[harmonic transition-state theory on optB88-vdW//rev-vdW-DF2] reaction Mo(C6H6)2* → Mo(C6H6)* + C6H6* on Si-terminated tetragonal MoSi2(112) precovered with 1.2 C6H6 per nm², lateral cell area: 1.65 nm² (remark: the same calculation in rev-vdW-DF2 missed its lab check on clean surfaces' barriers; an adsorbed state may be short-lived; the path may rise further; only an estimate, as no saddle converged; may be too fast, as any rise to the separated fragments isn't counted): log10 of the forward rate constant in s⁻¹ (200 °C) = 11.4, log10 of the forward rate constant in s⁻¹ (300 °C) = 11.5, log10 of the forward rate constant in s⁻¹ (400 °C) = 11.6
[r2SCAN ΔSCF] amorphous In-Zn oxide (In:Zn = 5:1), O atom (neighbours In at 2.12 Å (which has 5 O), In at 2.12 Å (6 O), In at 2.18 Å (6 O), Zn at 2.32 Å (5 O)), defect-free, quenched sample 7 (remark: not checked against measurements; a learned potential made the glass): core-level O 1s binding-energy shift (relative to its element's mean in the defect-free film) = -0.28 eV
[r2SCAN molecular dynamics] amorphous Al2O3 bearing OH, reconstructed and then loaded with 7.2 HCl per square nanometre, recoil ejection of HCl from the surface, 0 K, 1.11 nm² cell, one trajectory, 0.3336 eV kick of HCl as one unit along the outward surface normal, not covalently bound, Cl outermost (remark: may be off, as the trajectory didn't conserve energy well; a learned potential made the glass): rise of the HCl (at 40.3 fs) = 0.52 Å, rise of the HCl (at 83.8 fs) = 1.01 Å, rise of the HCl (at 134.8 fs) = 1.5 Å, rise of the HCl (at 191.8 fs) = 2 Å, rise of the HCl (at 254.8 fs) = 2.5 Å
[r2SCAN+rVV10] hydroxylated monoclinic HfO2(-111), with 2.3 terminal OH and 2.3 bridging OH per nm², band of the bend of SiH bonded to Hf and two O (mixed with the antisymmetric Hf-O stretch of O bonded to three Hf and Si; wag of H bonded to Hf and Si; one mode per cell) at the reacting site after the step O-H* + SiH3(NSi2H6) → O-SiH3* + disilazane, 1.3 nm² cell (remark: such values missed their lab check in r2SCAN+rVV10; the product may have lower forms; less sure, as it couples to atoms that were held): harmonic wavenumber = 672 cm-1, harmonic wavenumber with D in place of H = 608 cm-1